## cubic tungsten (space group No. 229), Al_W + O_i defect complex, supercell size: 108 sites
r2SCAN meta-GGA results
remark: not checked against measurements; the interaction reaches far, so further shells and periodic images may matter; only an order of magnitude, with no vibrational entropy
equilibrium log₁₀[c$_{pair}$/(c$_{1}$ c$_{2}$)] in dilute solution at 100 °C (c$_{1}$ and c$_{2}$ for unpaired atoms, all concentrations per host atom): 20.8
equilibrium log₁₀[c$_{pair}$/(c$_{1}$ c$_{2}$)] in dilute solution at 400 °C (c$_{1}$ and c$_{2}$ for unpaired atoms, all concentrations per host atom): 11.5

## hexagonal ruthenium metal (space group No. 194), defect pair of titanium and off-center chlorine, each replacing one ruthenium atom,, supercell size: 96 sites
r2SCAN meta-GGA results
remark: not checked against measurements; may include binding to the vacancy beside Cl; only an order of magnitude, with no vibrational entropy
equilibrium log₁₀[c$_{pair}$/(c$_{1}$ c$_{2}$)] in dilute solution at 100 °C (c$_{1}$ and c$_{2}$ for unpaired atoms, all concentrations per host atom): 5.7
equilibrium log₁₀[c$_{pair}$/(c$_{1}$ c$_{2}$)] in dilute solution at 400 °C (c$_{1}$ and c$_{2}$ for unpaired atoms, all concentrations per host atom): 3.4

## orthorhombic nickel monosilicide (space group No. 62), pair of nitrogen atoms substituting for nickel in off-center positions, MnP-type structure, 96-site supercell
RPBE on rescaled r2SCAN geometries results
remark: not checked against measurements; may include binding to the vacancy beside N; the two sharing one site, which wasn't tried, may be lower; the interaction reaches far, so further shells and periodic images may matter; only an order of magnitude, with no vibrational entropy
equilibrium log₁₀[c$_{pair}$/(c$_{1}$ c$_{2}$)] in dilute solution at 100 °C (c$_{1}$ and c$_{2}$ for unpaired atoms, all concentrations per host atom): 20.4
equilibrium log₁₀[c$_{pair}$/(c$_{1}$ c$_{2}$)] in dilute solution at 400 °C (c$_{1}$ and c$_{2}$ for unpaired atoms, all concentrations per host atom): 11.4

## cubic molybdenum (space group No. 229), Ta_Mo + H_i defect complex, supercell size: 108 sites
PBEsol on rescaled r2SCAN geometries results
remark: not checked against measurements; only an order of magnitude, with no vibrational entropy
equilibrium log₁₀[c$_{pair}$/(c$_{1}$ c$_{2}$)] in dilute solution at 100 °C (c$_{1}$ and c$_{2}$ for unpaired atoms, all concentrations per host atom): 1.6
equilibrium log₁₀[c$_{pair}$/(c$_{1}$ c$_{2}$)] in dilute solution at 400 °C (c$_{1}$ and c$_{2}$ for unpaired atoms, all concentrations per host atom): 1.4

## cubic aluminum (space group No. 225), Mn_Al–Ti_Al defect pair, supercell size: 108 sites
PBEsol on rescaled r2SCAN geometries results
remark: not checked against measurements; may not be converged with the k-mesh; only an order of magnitude, with no vibrational entropy
equilibrium log₁₀[c$_{pair}$/(c$_{1}$ c$_{2}$)] in dilute solution at 100 °C (c$_{1}$ and c$_{2}$ for unpaired atoms, all concentrations per host atom): 2.3
equilibrium log₁₀[c$_{pair}$/(c$_{1}$ c$_{2}$)] in dilute solution at 400 °C (c$_{1}$ and c$_{2}$ for unpaired atoms, all concentrations per host atom): 1.9